First-principles data

At the DFT (LDA) level, rhombohedral ScIn$_{3}$O$_{6}$ (scandium indium oxide) in R3 (+1% uniaxial strain parallel to [11$\bar{2}$0]) (remark: doubtful) shows an orientationally averaged effective hole mass (harmonic average) of 1.892 m₀.

At the mBJ level, rhombohedral Cr$_{3}$FeO$_{6}$ (chromium iron oxide) in R3 (remark: doubtful) shows an orientationally averaged effective hole mass (harmonic average) of 4.073 m₀.

At the optB86b-vdW level, monoclinic Au$_{2}$PbS$_{3}$ (gold lead sulfide) in Cc shows an orientationally averaged effective hole mass (harmonic average) of 0.385 m₀.

At the DFT (PBEsol) level, monoclinic K$_{3}$TaNb$_{2}$O$_{9}$ (potassium tantalum niobium oxide) in Cm (ε$_{biax}$ = +3% in the (001) plane) (remark: doubtful) shows an orientationally averaged effective hole mass (harmonic average) of 1.641 m₀.

At the DFT (PBE) level, tetragonal Ba$_{2}$ZrSi$_{2}$O$_{8}$ in P4bm (remark: doubtful) shows an orientationally averaged effective hole mass (harmonic average) of 3.136 m₀.

At the BLYP level, tetragonal Y$_{3}$In$_{2}$AlN$_{6}$ (yttrium indium aluminum nitride) in P4mm (remark: doubtful) shows an orientationally averaged effective hole mass (harmonic average) of 0.834 m₀.

At the DFT (PBEsol) level, cubic ordered Sn$_{0.125}$Si$_{0.375}$Ge$_{0.5}$ in P$\bar{4}$3m (remark: doubtful: the gap is so narrow that the bands may be inverted) shows an orientationally averaged effective hole mass (harmonic average) of 0.113 m₀.

According to rSCAN, tetragonal BaSrTi$_{2}$O$_{6}$ (barium strontium titanium oxide) in P4mm (ε$_{biax}$ = +3% in the (001) plane) (remark: doubtful) has an orientationally averaged effective hole mass (harmonic average) of 1.236 m₀.

According to DFT (PBEsol), Mg3Hf2O7 in Cmc21 (+4.5% biaxial strain in the (001) plane) (remark: doubtful) has an orientationally averaged effective hole mass (harmonic average) of 1.189 m₀.

At the DFT (PBEsol) level, AlInGa2O6 in P-3m1 (+1.5% biaxial strain in the (10-10) plane, other dimensions held) (remark: doubtful) shows an orientationally averaged effective hole mass (harmonic average) of 1.327 m₀.

At the DFT (LDA) level, Sc4InN5 in R-3m (+1% uniaxial strain along [11-20], other dimensions held) shows an orientationally averaged effective hole mass (harmonic average) of 0.378 m₀, a strain energy of 1.382 meV/atom and a uniaxial stress (tension positive) of 4.268 GPa.

According to DFT (PBE), a 2D form of CdInAlSe$_{4}$ (cadmium indium aluminum selenide) (in the unit cell of CdInAlS$_{4}$) has an orientationally averaged effective hole mass (harmonic average) of 0.457 m₀.